1. monoclinic CaCu₂Sn₂ (space group C2/m): MACE-MPA-0 (machine-learned potential) heat of formation -0.32 eV atom⁻¹